Simulation summary

r2SCAN+rVV10//rev-vdW-DF2 run on elementary step TiBr4(ads) + Al(ads) → TiBr3(ads) + AlBr(ads) on Al-terminated Al3Ti(110) at a precoverage of 17.1 Al nm⁻², 1.4 nm² of surface per periodic cell (remark: the same calculation in rev-vdW-DF2 missed its lab check on clean surfaces' barriers; the surface itself rearranges; the layer rearranges into a higher form than its reference, and a lower one may exist; the path may rise further; only an estimate, as no saddle converged) finished: E_TS − E_IS, with the reactants adsorbed separately as the initial state = 0.06 eV
r2SCAN+rVV10 run on amorphous InGaZnO4 with a surface OH density of 6.9 nm⁻², band of the antisymmetric deformation of CH3 bonded to Si (4 modes per cell) at the reacting site after the step O-H* + O-SiMe2(NMe2)* → (O)2SiMe2* + HNMe2 (earlier: SiMe2(NMe2)2 binds at O-H and loses NMe2 as HNMe2), cell covering 1.2 square nanometres (remark: such values missed their lab check in r2SCAN+rVV10; one small patch, and a learned potential made the glass; the product may have lower forms) finished: lower end of the band's harmonic frequency range = 1435 1/cm, upper end of the band's harmonic frequency range = 1450 1/cm
HSE06 ΔSCF run on orthorhombic Hf0.5Zr0.5O2(100) on amorphous SiO2, O atom (bonded to 2 Hf at 2.08 to 2.22 Å and 1 Zr at 2.11 Å; 4.0 Å from the defect's centre; 4.6 Å into the orthorhombic Hf0.5Zr0.5O2 from the interface) at interstitial H (charge -1; 4.2 Å into the orthorhombic Hf0.5Zr0.5O2 from the interface) in a stack (remark: atoms' shifts narrowly missed their lab check; one small model of the interface; the alloy is an ordered stand-in) finished: defect-induced shift in the O 1s binding energy of the same atom = -0.21 eV
r2SCAN+rVV10 run on SiO2(101) (α-cristobalite, 4.9 single silanols/nm²), band of the C-O stretch of O bonded to C and Hf (mixed with the rock of CH3 bonded to C; the higher in wavenumber of 2 such; one mode per cell) at the reacting site after the step O-HfCl3* + iPrOH → O-HfCl2(OiPr)* + HCl (earlier: HfCl4 binds at O-H and loses Cl as HCl), cell covering 1.6 square nanometres (remark: such values missed their lab check in r2SCAN+rVV10; the product may have lower forms) finished: wave number (harmonic) = 1158 1/cm
hybrid DFT (HSE06) run on wurtzite AlN (space group P63mc), S on N's site next to S on N's site, charge -1, spin 1/2, about Cs symmetry finished: total net spin on aluminum atoms = 0.65 electrons, total net spin on nitrogen atoms = 0.35 electrons, total net spin on sulfur atoms = 0.00 electrons
RPBE run on WSi2 (C11b), (103)[010] symmetric tilt GB, Ru on W site, one solute per 1.00 nm² of boundary area (remark: not checked against measurements) finished: change in Griffith work of interfacial separation per solute atom (Rice-Wang, negative if embrittling), solute at the energetically preferred site on either fracture surface = -1.43 eV
transition-state theory with Eckart tunneling on ωB97M-V//ωB97X-D3(BJ) run on gas-phase conversion of V(N(CH3)2)4 to V(N(CH3)2)3(SiH3) by SiH4 with elimination of HN(CH3)2 (remark: not checked against measurements) finished: log10 rate constant (cm3 molecule-1 s-1, 100 °C, high-P limit) = -31.3, log10 rate constant (cm3 molecule-1 s-1, 200 °C, high-P limit) = -27.2, log10 rate constant (cm3 molecule-1 s-1, 300 °C, high-P limit) = -24.5, log10 rate constant (cm3 molecule-1 s-1, 400 °C, high-P limit) = -22.5
HSE06 on r2SCAN geometries run on amorphous ternary oxide containing indium and zinc in a mole ratio of 1 to 2, O atom (bonded to 4 Zn at 1.92 to 2.20 Å), pristine structure from quench run 3 (remark: such values missed their lab check; a learned potential made the glass) finished: ¹⁷O quadrupole coupling constant (C_Q) = 2.22 MHz
RPBE//rev-vdW-DF2 run on bond scission in SiFI2* yielding SiFI* + I* on Si-terminated HfSi(210) (axes chosen so that b < c < a) (remark: not checked against measurements) finished: energy of reaction with all species adsorbed separately = -0.09 eV
PBEsol ΔSCF on r2SCAN+rVV10 geometries run on adsorbate-free Ir (111) facet, surface Ir atom (bonded to 9 Ir, and to Co of the adsorbate; level with the adsorbate-free surface's top heavy atom) beside reacted Co(CO)3(NO) (split into C2CoNO3 (on Ir) and CO (on Ir)), θ = 0.98 nm⁻² (remark: its lab check passed, but had no case like this; other products may be lower) finished: Ir 4f7/2 binding energy (referenced to the Fermi level, calibrated to one measured line) = 60.37 eV, Ir 4f7/2 CLS relative to the substrate component = -0.44 eV
r2SCAN + T-matrix run on zincblende GaSb (space group F-43m), Si substituting for Sb, charge state -1 (remark: not checked against measurements; the defect's scattering is probably a little low; a charged defect's resonance can depend on the cell's size) finished: lowest frequency of resonant phonon scattering, identified from phase shifts, sharp or broad = 2.7 THz
hybrid DFT (HSE06) run on wurtzite GaN (space group P63mc), complex formed by F substituting for N and Mn substituting for Ga, charge +1, spin 5/2, about Cs symmetry, nucleus: Ga with 4 N at 1.92 to 1.96 Å, 3.12 Å from the atom with the most spin, mean of 2 alike finished: e²qQ/h for ⁶⁹Ga = -6.85 MHz, EFG asymmetry (V_xx − V_yy)/V_zz = 0.10, net unpaired spin inside the atomic Voronoi polyhedron = 0.008 electrons, s-projected spin magnetization within the atom's PAW sphere = 0.002 electrons, l = 1 component of the spin population in the atom's PAW sphere = 0.003 electrons, d-projected spin magnetization within the atom's PAW sphere = 0.002 electrons
G0W0@ωB97X-D3(BJ)//ωB97X-D3(BJ) run on gaseous Ta(NtBu)(OH)2, name: (tert-butylimido)dihydroxotantalum (remark: not checked against measurements) finished: ionisation energy of occupied level 13, counted from the highest, degenerate levels grouped = 15.0 eV, ionisation energy of occupied level 14, counted from the highest, degenerate levels grouped = 15.2 eV, ionisation energy of occupied level 15, counted from the highest, degenerate levels grouped = 17.0 eV, ionisation energy of occupied level 16, counted from the highest, degenerate levels grouped = 17.6 eV, ionisation energy of occupied level 17, counted from the highest, degenerate levels grouped = 22.1 eV, ionisation energy of occupied level 18, counted from the highest, degenerate levels grouped = 22.5 eV
rev-vdW-DF2 run on reaction SiH3N(CH3)2* → N(CH3)2* + SiH3* on Si-terminated PtSi(011) (axes b < a < c) precovered with 6.3 Cl per nm², 1.58 nm² of surface per periodic cell (remark: this method missed its lab check on clean surfaces' barriers; the surface itself rearranges; it binds differently on the clean surface) finished: transition-state energy relative to that on the clean surface, both referenced to the gas phase = 1.74 eV
DFT (r2SCAN) run on one additional H atom incorporated in an amorphous W64B20N16 matrix, individual cell, highest-lying saddle on the easiest path for long-range transport, local environment: W at 1.74, 1.79, 1.86 Å (remark: a learned potential made the glass) finished: Bader charge Q_B of hydrogen = -0.50 e, rough estimate of the partial volume of hydrogen = 4.6 Å³, Δr_max over all host atoms (found for W) = 0.38 angstrom
LAK on r2SCAN geometries run on beryllium-doped AlAs (F-43m) with a dopant concentration of 6.8×10²⁰ atoms/cm³ (3.12% of the aluminum replaced), periodic charge-neutral doping, pristine r2SCAN lattice constants, SOC not included (remark: not checked against measurements) finished: free-hole density normalized to the dopant density (p/N_dop) = 1
RPBE//rev-vdW-DF2 run on the reaction Al(CH3)3Br* + ZrBr3* → Al(CH3)2Br* + Zr(CH3)Br3* on Al-terminated D023-ZrAl3(110) (remark: this method puts whole depositions too far uphill) finished: energy of reaction with all species adsorbed separately = -0.63 eV
r2SCAN+rVV10 run on hydroxylated monoclinic ZrO2(-111), with 4.5 bridging OH per nm², N atom (bonded to 2 C and Hf, and to Zr of the surface; one of 2 alike) of intact adsorbed Hf(NMe2)4, coverage 0.75 per nm² (remark: a bond of the surface opens) finished: N-C bond distance = 1.47 angstrom, N-Hf bond distance = 2.32 angstrom, N–Zr bond length to the surface = 2.43 angstrom, vertical position with respect to the top non-H surface atom prior to adsorption = 1.3 angstrom
harmonic transition-state theory on RPBE//rev-vdW-DF2 run on reaction Ru(Me-amd)2(CO)2* → Ru(Me-amd)2(CO)* + CO* on Ru(0001) precovered with 7.5 O per nm², 1.59 nm² cell, Me-amd: N,N'-dimethylacetamidinate (remark: the barrier may be far too high, as the path may not begin at the reactant's lowest pose; may be too fast, as any rise to the separated fragments isn't counted; the reactant is unbound in this method, so this means little) finished: log10(k_1/s⁻¹), forward step, T = 200 °C = 5.3, log10(k_1/s⁻¹), forward step, T = 300 °C = 6.7, log10(k_1/s⁻¹), forward step, T = 400 °C = 7.7
RPBE run on Cl impurity at the Σ5 (210)[001] symmetric tilt grain boundary in face-centered cubic Au, one solute per 0.76 nm² of boundary area (remark: only its sign in r2SCAN was checked against measurements) finished: change in Griffith work of interfacial separation per solute atom (Rice-Wang, negative if embrittling), solute at the energetically preferred site on either fracture surface = -1.68 eV
hybrid DFT (HSE06) run on F interstitial near the amorphous Al2O3/amorphous InGaZn4O7 interface, depth of 5.3 Å in amorphous Al2O3 from interface 1, 2 Al neighbor(s) in charge state +1, 1 Al neighbor(s) in charge state -1 (remark: one site in one model; this method missed its lab check) finished: isotropic HFCC (17O) of the atom with the largest spin population, charge state 0 = -42.2 MHz
DFT (r2SCAN) run on Hf (space group P63/mmc), Ni migration by the interstitial mechanism finished: magnetic moment of Ni at the transition state = 0 μ_B, relaxation volume ΔV_rel at the transition state = 15.8 Å³, closest Ni-Hf contact in the saddle-point configuration = 2.22 angstrom
rev-vdW-DF2 run on Rh_Si in the outermost plane of the mixed Si/Ti-terminated C54-TiSi2(131) surface, c > b > a cell setting (remark: this method missed its lab check on pure metals) finished: substitutional formation energy E_form (Rh supplied by solid rhodium, Si removed to solid silicon) = 0.46 eV, segregation energy E_seg with respect to the same type of site at a depth of 4.6 Å (negative if this site is favoured) = -0.52 eV
transition-state theory on r2SCAN+rVV10 run on Ge(100)-(2×1):H with one H per dimer atom, etch step (*Ge)2(*GeH)Ge(OH) + HF(g) → (*Ge)(*GeH)GeF(OH) + *GeH (HF breaking the Ge-Ge back bond), computational cell spanning 1.28 nm² in the surface plane (remark: this method missed its lab check on barriers) finished: log base 10 of the number of barrier crossings per second per open site from the gas at 250 °C and 1 Torr = -8.0, log base 10 of the number of barrier crossings per second per open site from the gas at 600 °C and 1 Torr = -3.8, log base 10 of the per-second reaction rate constant of the adsorbed species at 25 °C = -16.4, log base 10 of the per-second reaction rate constant of the adsorbed species at 250 °C = -4.1, log base 10 of the per-second reaction rate constant of the adsorbed species at 600 °C = 2.5
r2SCAN+rVV10 run on Pt(111) with adsorbed Cl2 and no other surface species or termination layer, coverage 0.94 per nm², reacted: split into 2 × Cl (on Pt), 1 Cl-Cl bond opened finished: net Bader charge on the adsorbate's original atoms = -0.63 e, ΔWF on adsorption = -0.28 eV
rev-vdW-DF2 run on hydroxylated α-Al2O3(0001), with 15.3 bridging OH per nm², ordered monolayer of the silanetriol C6H3F5O3Si (O-H* + R-Si(OH)3 → O-Si(OH)2R* + H2O, R = pentafluorophenyl), 3.41 molecules per nm², 2 per cell (remark: this kind of calculation missed its lab check; such changes were mostly too negative; the silanes aren't cross-linked) finished: vacuum level shift ΔE_vac on coating, excluding band bending = 1.84 eV
ωB97X-D3(BJ) run on gas-phase abstraction from RuCl2(CO)3 by CH3 to form RuCl(CO)3 and CH3Cl finished: Hirshfeld partial charge on the Ru atom of the first product = 0.29 e, C-Cl distance (new bond, second product) = 1.77 angstrom, MBO of the newly formed C–Cl bond in product 2 = 0.97, Hirshfeld charge of the carbon atom in the second product = -0.08 e
r2SCAN ΔSCF on r2SCAN+rVV10 geometries run on adsorbate-free Co (0001) facet, Al atom (bonded to 4 Co of the surface) of the adsorbed product of the step AlMe* → Al* + Me* (earlier: AlMe3 monomer dissociates at its bond to Me, then the fragment gives Me to the face), θ = 1.19 nm⁻² (remark: not checked against measurements; the product may have lower forms) finished: core-level Al 2p3/2 binding-energy shift (relative to Al bonded to 3 C in gaseous AlMe3, after adding the adsorbate-free surface's work function) = -2.20 eV, initial-state part of the Al 2p3/2 shift (relative to Al bonded to 3 C in gaseous AlMe3, after adding the adsorbate-free surface's work function) = 2.03 eV, final-state (screening) part of the Al 2p3/2 shift (relative to Al bonded to 3 C in gaseous AlMe3, after adding the adsorbate-free surface's work function) = -4.23 eV
HSE06 on r2SCAN geometries run on amorphous Ga-Zn oxide (Ga:Zn = 1:5), Zn atom (bonded to 4 O and 1 H; to 5 O without the defect; 2.09 Å from the defect) at an O vacancy holding one H (charge +1; as H on metal; the missing O was bonded to 1 Ga and 3 Zn; nearest metals Zn at 1.7 Å, Zn at 2.1 Å, Zn at 2.2 Å, Ga at 3.0 Å and Zn at 3.4 Å) (remark: such values missed their lab check; a learned potential made the glass) finished: ⁶⁷Zn quadrupolar coupling constant C_Q = 17.6 MHz
DFT (r2SCAN) run on BN (space group F-43m), Mg on B's site next to interstitial H, charge 0, nearly C3v symmetry, local vibrational mode: the only one, mainly a stretch of N-H finished: fraction of the mode's kinetic energy localized on the defect's H atom = 0.94, fractional contribution to the kinetic energy of the mode from one nitrogen atom located 0.99 Å from the defect hydrogen = 0.06, angle between ⟨111⟩ and the displacement of the defect H atom = 0 degrees
rev-vdW-DF2 with HSE06 band edges run on cubic AsB, Au substituting for B, μ_i = μ_i(pure element) for every species (remark: not converged with the cell's size; not checked against measurements) finished: formation energy ΔE_f with the Fermi level at the center of the bandgap = 3.77 eV, q minimizing the formation energy E_f(q) at E_F = E_g/2 above the VBM = 0.00 e
r2SCAN+rVV10 run on ferroelectric orthorhombic (Pca2_1) Hf0.5Zr0.5O2(001) sandwiched between RuAl(110) electrodes under short-circuit conditions, 8 cation planes, ordered alloy, strained CsCl-type RuAl (film lattice), abrupt monodomain, P vs cubic fluorite, +1/2 F per outermost cation at the top interface, P away from the top interface (remark: not checked against measurements) finished: out-of-plane electric field E_z inside the film (negative if antiparallel to P) = 1.1 MV/cm